Simulation summary

clean NiAl(110), surface Ni atom (bonded to 6 Al and 4 Ni, and to 2 O of the adsorbate; 0.2 Å below the adsorbate-free surface's top heavy atom) beside reacted O3 (split into 3 × O (on Al and Ni)), 1.08 nm⁻² coverage / r²SCAN+rVV10 (remark: other products may be lower) / distance from Ni to its nearest bonded Al neighbour 2.35 angstrom / largest bonded Ni–Al distance 2.66 angstrom / smallest bonded Ni–Ni distance 2.71 angstrom / longest Ni–Ni bond 2.97 angstrom / shortest surface–adsorbate Ni–O distance 1.99 angstrom / largest Ni(surface)–O(adsorbate) bond distance 2.02 angstrom